Crystal; Space group; System; Functional; Remark; Result
Se4Te2V3; No. 8; under uniaxial strain of -1% in the [010] direction; r2SCAN+D3(BJ); -; "density of states within about 0.2 eV of the Fermi level 0.494 states/eV per atom; energy relative to the unstrained cell 0.836 meV/atom; uniaxial stress, positive in tension -0.966 GPa"
BaPd2Sb2; No. 139; under uniaxial strain of +3.6% in the [100] direction; LDA; -; "density of states within about 0.2 eV of the Fermi level 0.403 states/eV per atom; energy relative to the unstrained cell 9.721 meV/atom; uniaxial stress, positive in tension 3.619 GPa"
Ag4Pd2Ti; No. 12; at p = 10 GPa; r2SCAN; -; density of states within about 0.2 eV of the Fermi level 0.435 states/eV per atom
Ag2Cu7; No. 162; keeping the Ni2Cu7 lattice; r2SCAN+rVV10; -; density of states within about 0.2 eV of the Fermi level 0.244 states/eV per atom
Ba2PtO2F2; I4/mmm; -2.4% biaxial strain in the (110) plane; LDA; -; density of states within about 0.2 eV of the Fermi level 0.461 states/eV per atom
Al3GaLa2Pd4; No. 115; under uniaxial strain of -3.6% in the [001] direction; r2SCAN+SOC; doubtful; "density of states within about 0.2 eV of the Fermi level 0.550 states/eV per atom; energy relative to the unstrained cell 3.998 meV/atom"
Cr3Sn; No. 223; -; HSE06; -; density of states within about 0.2 eV of the Fermi level 0.483 states/eV per atom
CoMo2Rh; No. 123; -; OFR2; -; "density of states within about 0.2 eV of the Fermi level 0.652 states/eV per atom; mean Fermi velocity 5.223 10⁵ m/s"
Pd4Ta; No. 87; keeping the TaNi4 lattice; r2SCAN; -; density of states within about 0.2 eV of the Fermi level 0.555 states/eV per atom
Sn2Sr3Zn2; No. 71; ε_biax = +3% in the (001) plane, all other strains zero; PBEsol; -; "density of states within about 0.2 eV of the Fermi level 0.411 states/eV per atom; energy relative to the unstrained cell 13.96 meV/atom; mean in-plane stress, positive in tension 2.462 GPa"
AlIn3N2P2; No. 8; -; PBEsol; -; density of states within about 0.2 eV of the Fermi level 0.095 states/eV per atom
Cd2Hg3S3Se2; No. 166; -; r2SCAN; -; density of states within about 0.2 eV of the Fermi level 0.338 states/eV per atom